Mg2Cd4Se2S3Te (Cm); DFT-HSE06; lattice constant a: 22.07 Å; unit cell dimension b: 4.261 Å; lattice parameter c: 7.392 Å; mass per unit volume: 4.461 g cm⁻³; mean nearest-neighbour distance: 2.548 Å; conventional-cell β: 109.5 °
La2STeH2 (P-3m1, no. 164), +1% uniaxial strain along [1-100]; DFT-HSE06; lattice constant a: 4.161 Å; lattice parameter c: 8.156 Å; mass per unit volume: 6.003 g cm⁻³; mean nearest-neighbour distance: 2.636 Å; shortest bond length from S to its first coordination sphere: 3.018 Å; first-shell S bond distance (max.): 3.059 Å
Ni9CrSc2 (P4/mmm, no. 123); DFT-PBEsol; lattice constant a: 3.590 Å; lattice parameter c: 10.82 Å; mass per unit volume: 7.980 g cm⁻³; mean nearest-neighbour distance: 2.484 Å; shortest bond length from Ni to its first coordination sphere: 2.429 Å; first-shell Ni bond distance (max.): 2.648 Å
NiCoSi (P6_3/mmc, no. 194); DFT-PBEsol; lattice constant a: 3.863 Å; lattice parameter c: 4.862 Å; mass per unit volume: 7.700 g cm⁻³; mean nearest-neighbour distance: 2.297 Å
Al3InNb12 (Pmmm, no. 47); DFT-r2SCAN; lattice constant a: 5.203 Å; unit cell dimension b: 5.236 Å; lattice parameter c: 10.39 Å; mass per unit volume: 7.686 g cm⁻³; mean nearest-neighbour distance: 2.617 Å; shortest bond length from Nb to its first coordination sphere: 2.485 Å
Sc5Sb (Cmmm); DFT-r2SCAN; lattice constant a: 4.447 Å; unit cell dimension b: 14.13 Å; lattice parameter c: 4.491 Å; mass per unit volume: 4.078 g cm⁻³; mean nearest-neighbour distance: 3.151 Å; shortest bond length from Sb to its first coordination sphere: 3.160 Å
Bi4Cd2CaBa (Imma, no. 74); DFT-PBEsol; lattice constant a: 6.591 Å; unit cell dimension b: 6.599 Å; mass per unit volume: 8.545 g cm⁻³; mean nearest-neighbour distance: 3.170 Å
NiLiNa2H6 (Fm-3m, no. 225), at 6 GPa; DFT-r2SCAN; lattice constant a: 6.779 Å; mass per unit volume: 2.509 g cm⁻³; mean nearest-neighbour distance: 1.749 Å; shortest bond length from Na to its first coordination sphere: 2.401 Å; first-shell Na bond distance (max.): 2.401 Å; ΔV/V: -10.24 %
MgLi2SiS4 (I-4, no. 82), +1% biaxial strain in the (001) plane; DFT-HSE06; lattice constant a: 5.641 Å; lattice parameter c: 10.23 Å; mass per unit volume: 1.984 g cm⁻³; mean nearest-neighbour distance: 2.253 Å; shortest bond length from Si to its first coordination sphere: 2.129 Å; first-shell Si bond distance (max.): 2.129 Å
Al2BP2As (I-4m2, no. 119); DFT-r2SCAN; lattice constant a: 3.653 Å; lattice parameter c: 16.25 Å; mass per unit volume: 3.088 g cm⁻³; mean nearest-neighbour distance: 2.236 Å
Rh4AuMg3 (I41/amd), at 10 GPa; DFT-r2SCAN; lattice constant a: 6.111 Å; lattice parameter c: 12.06 Å; mass per unit volume: 10.05 g cm⁻³; mean nearest-neighbour distance: 2.608 Å; shortest bond length from Au to its first coordination sphere: 2.686 Å; first-shell Au bond distance (max.): 3.057 Å
PbRhSc3Y3Si (P-6, no. 174); DFT-r2SCAN; lattice constant a: 7.699 Å; lattice parameter c: 4.215 Å; mass per unit volume: 5.678 g cm⁻³; mean nearest-neighbour distance: 2.925 Å; shortest bond length from Sc to its first coordination sphere: 2.779 Å; first-shell Sc bond distance (max.): 3.547 Å
Al5IrFe4 (P4/mmm, no. 123), +0.8% biaxial strain in the (001) plane; DFT-PBEsol; lattice constant a: 2.906 Å; lattice parameter c: 14.21 Å; mass per unit volume: 7.617 g cm⁻³; mean nearest-neighbour distance: 2.486 Å; shortest bond length from Al to its first coordination sphere: 2.469 Å; first-shell Al bond distance (max.): 3.126 Å
Ag2Cs4PAs (Amm2, no. 38), -1.6% biaxial strain in the (100) plane; DFT-HSE06; lattice constant a: 6.608 Å; unit cell dimension b: 10.93 Å; lattice parameter c: 8.007 Å; mass per unit volume: 4.900 g cm⁻³; mean nearest-neighbour distance: 3.070 Å; shortest bond length from Cs to its first coordination sphere: 3.667 Å
Ga2CuIr2CrTi2 (P-4m2, no. 115), P-4m2 order with 100% unlike pairs; DFT-r2SCAN; lattice constant a: 4.288 Å; lattice parameter c: 6.095 Å; mass per unit volume: 10.89 g cm⁻³; mean nearest-neighbour distance: 2.620 Å
Fe9Ge (C2/m, no. 12), +1.6% uniaxial strain along [001]; DFT-PBEsol; lattice constant a: 11.93 Å; unit cell dimension b: 3.966 Å; lattice parameter c: 4.957 Å; mass per unit volume: 8.472 g cm⁻³; mean nearest-neighbour distance: 2.415 Å; shortest bond length from Fe to its first coordination sphere: 2.403 Å; vs experimental value: unstrained Fe0.9Ge0.1 (α solid solution, Im-3m): density 7.97 g/cm³ (heat treated at 1000 C)
Pd5Cu (Cmmm), -0.75% biaxial strain in the (001) plane; DFT-r2SCAN; lattice constant a: 3.837 Å; unit cell dimension b: 11.55 Å; lattice parameter c: 3.897 Å; mass per unit volume: 11.46 g cm⁻³; mean nearest-neighbour distance: 2.690 Å; shortest bond length from Cu to its first coordination sphere: 2.681 Å
Fe5Si7 (I4mm, no. 107), -2% biaxial strain in the (001) plane; DFT-PBEsol; lattice constant a: 7.220 Å; lattice parameter c: 5.598 Å; mass per unit volume: 5.415 g cm⁻³; mean nearest-neighbour distance: 2.253 Å; shortest bond length from Fe to its first coordination sphere: 2.169 Å; first-shell Fe bond distance (max.): 2.466 Å
CoNbGe (Pnma, no. 62), +2.25% uniaxial strain along [001]; DFT-r2SCAN; lattice constant a: 6.287 Å; unit cell dimension b: 3.690 Å; lattice parameter c: 7.258 Å; mass per unit volume: 8.856 g cm⁻³; mean nearest-neighbour distance: 2.444 Å; shortest bond length from Co to its first coordination sphere: 2.339 Å
Zn4Sr3Si2 (C2/m, no. 12), +1.5% biaxial strain in the (001) plane; DFT-r2SCAN; lattice constant a: 11.88 Å; unit cell dimension b: 4.378 Å; lattice parameter c: 8.709 Å; mass per unit volume: 4.332 g cm⁻³; mean nearest-neighbour distance: 2.753 Å; shortest bond length from Sr to its first coordination sphere: 3.271 Å
Ag7Ga2 (P-3m1), -1% uniaxial strain along [0001]; DFT-r2SCAN; lattice constant a: 4.592 Å; lattice parameter c: 8.381 Å; mass per unit volume: 9.708 g cm⁻³; mean nearest-neighbour distance: 2.738 Å; shortest bond length from Ag to its first coordination sphere: 2.709 Å; first-shell Ag bond distance (max.): 3.419 Å
GaFeI6 (Cm, no. 8), at 0.5 GPa; HSE06+D3; lattice constant a: 13.38 Å; unit cell dimension b: 8.150 Å; lattice parameter c: 7.543 Å; mass per unit volume: 4.271 g cm⁻³; mean nearest-neighbour distance: 2.522 Å; shortest bond length from Ga to its first coordination sphere: 2.487 Å
MnFe (Cmmm), -2.4% biaxial strain in the (010) plane; DFT-PBEsol (remark: doubtful); lattice constant a: 3.385 Å; unit cell dimension b: 10.61 Å; lattice parameter c: 3.389 Å; mass per unit volume: 9.066 g cm⁻³; mean nearest-neighbour distance: 2.395 Å; shortest bond length from Mn to its first coordination sphere: 2.395 Å
CoGeOS (P4/nmm, no. 129); r2SCAN+rVV10; lattice constant a: 3.298 Å; lattice parameter c: 12.37 Å; mass per unit volume: 4.434 g cm⁻³; mean nearest-neighbour distance: 2.045 Å